Computed values

Ba2Cu2HfSe5 [C2/m], (31-1) facet, Cu-terminated, with Ba beneath
functional: r²SCAN+rVV10
surface energy: 0.46 J/m²

half-Heusler PtSbY, tin on the antimony site, in the growth that favours it most
functional: r²SCAN with HSE06 band edges
remark: Its formation energy is below zero at every Fermi level, so either the crystal takes up this defect in bulk, or a competing phase that would limit it isn't listed
formation energy with Fermi level in mid gap: -0.51 eV